crystal & symmetry & theory & calculated band gap [eV] \\
\hline
PbSnSSe & Cm & optB86b-vdW+U & 0.63 \\